Simulation summary

r2SCAN predicts that an O atom (bonded to 1 In, 1 Ga and 2 Zn; 3.16 Å from the defect) at an O vacancy (charge 0; the missing O was bonded to 1 Ga and 3 Zn; nearest metals Ga at 1.6 Å, Zn at 1.8 Å, Zn at 1.8 Å, Zn at 3.1 Å and Ga at 3.4 Å) in a-InGaZnO4 (cooling rate 3 K/ps) (remark: not checked against measurements; a learned potential made the glass; with the core hole its sign may differ) has an initial-state O 1s binding-energy shift (relative to its element's mean in the defect-free film) of 0.44 eV and an initial-state O 1s binding-energy shift (relative to the same atom without the defect) of -0.07 eV. r2SCAN predicts that an O atom (bonded to 4 In; 3.75 Å from the defect) at interstitial H (charge -1; as a hydroxyl; nearest metals In at 2.6 Å, In at 2.7 Å, In at 2.7 Å, In at 2.8 Å and In at 2.9 Å) in amorphous In-Ga-Zn oxide (In:Ga:Zn = 10:1:1) (remark: not checked against measurements; a learned potential made the glass; it may ionize in a larger cell; metals trap two of the electrons, and in HSE06 such forms are almost never as stable as charge +1; without the cell's charged background, about 0.2 eV higher per unit of positive charge; with the core hole its sign may differ) has an initial-state O 1s binding-energy shift (relative to its element's mean in the defect-free film) of 0.41 eV and an initial-state O 1s binding-energy shift (relative to the same atom without the defect) of 0.12 eV. r2SCAN gives an O atom (bonded to 1 In, 1 Ga and 2 Zn; 3.99 Å from the defect) at interstitial H (charge -1; as a hydroxyl; nearest metals Zn at 2.5 Å, Ga at 2.5 Å, In at 2.6 Å, Zn at 2.6 Å and Zn at 2.9 Å) in amorphous In-Ga-Zn oxide (In:Ga:Zn = 1:3:6) (remark: not checked against measurements; a learned potential made the glass; metals trap two of the electrons, and in HSE06 such forms are almost never as stable as charge +1; includes a lasting rearrangement of the glass; without the cell's charged background, about 0.2 eV higher per unit of positive charge; with the core hole its sign may differ) an initial-state O 1s binding-energy shift (relative to its element's mean in the defect-free film) of 0.70 eV and an initial-state O 1s binding-energy shift (relative to the same atom without the defect) of 0.04 eV. r2SCAN predicts that an O atom (bonded to 3 In; 3.13 Å from the defect) at an O vacancy holding two H (charge 0; as two H on metals; the missing O was bonded to 3 In and 1 Ga; nearest metals In at 2.2 Å, In at 2.2 Å, In at 2.2 Å, Ga at 2.3 Å and In at 3.1 Å) in amorphous oxide with a metal composition of In:Ga:Zn = 4:1:1 (remark: not checked against measurements; a learned potential made the glass; with the core hole its sign may differ) has an initial-state O 1s binding-energy shift (relative to its element's mean in the defect-free film) of -0.41 eV and an initial-state O 1s binding-energy shift (relative to the same atom without the defect) of 0.07 eV. r2SCAN gives an O atom (bonded to 2 In and 2 Zn; 3.27 Å from the defect) at an O vacancy (charge +2; the missing O was bonded to 2 In, 1 Ga and 1 Zn; nearest metals Zn at 2.1 Å, In at 2.5 Å, In at 2.5 Å, Ga at 2.7 Å and In at 3.5 Å) in amorphous oxide with a metal composition of In:Ga:Zn = 3:1:1 (remark: not checked against measurements; a learned potential made the glass; includes a lasting rearrangement of the glass; without the cell's charged background, about 0.2 eV higher per unit of positive charge; with the core hole its sign may differ) an initial-state O 1s binding-energy shift (relative to its element's mean in the defect-free film) of -0.35 eV and an initial-state O 1s binding-energy shift (relative to the same atom without the defect) of -0.34 eV. r2SCAN predicts that an O atom (bonded to 1 In, 1 Ga and 1 Zn; 2.74 Å from the defect) (the higher in shift of 2 such) at an O vacancy (charge +2; the missing O was bonded to 1 In and 2 Ga; nearest metals In at 2.0 Å, Ga at 2.6 Å, Ga at 2.7 Å, Zn at 3.1 Å and Zn at 3.3 Å) in amorphous oxide with a metal composition of In:Ga:Zn = 2:1:1 (remark: not checked against measurements; a learned potential made the glass; without the cell's charged background, about 0.2 eV higher per unit of positive charge; with the core hole its sign may differ) has an initial-state O 1s binding-energy shift (relative to its element's mean in the defect-free film) of 0.20 eV and an initial-state O 1s binding-energy shift (relative to the same atom without the defect) of 0.18 eV. r2SCAN gives an O atom (bonded to 1 In and 2 Ga; 3.44 Å from the defect) at interstitial H (charge +1; as a hydroxyl; nearest metals Ga at 2.5 Å, Zn at 2.7 Å, In at 2.8 Å, Ga at 3.4 Å and Ga at 3.4 Å) in amorphous In-Ga-Zn oxide (In:Ga:Zn = 1:3:2) (remark: not checked against measurements; a learned potential made the glass; without the cell's charged background, about 0.2 eV higher per unit of positive charge; with the core hole its sign may differ) an initial-state O 1s binding-energy shift (relative to its element's mean in the defect-free film) of 0.10 eV and an initial-state O 1s binding-energy shift (relative to the same atom without the defect) of 0.04 eV. r2SCAN gives an O atom (bonded to 2 In and 1 Zn; to 2 In and 2 Zn without the defect; 3.36 Å from the defect) at an O vacancy (charge 0; the missing O was bonded to 1 In and 3 Zn; nearest metals In at 1.5 Å, Zn at 1.5 Å, Zn at 2.4 Å, Zn at 2.9 Å and In at 3.5 Å) in amorphous In-Ga-Zn oxide (In:Ga:Zn = 5:1:6) (remark: not checked against measurements; a learned potential made the glass; it may ionize in a larger cell; with the core hole its sign may differ) an initial-state O 1s binding-energy shift (relative to its element's mean in the defect-free film) of -0.53 eV and an initial-state O 1s binding-energy shift (relative to the same atom without the defect) of -0.38 eV.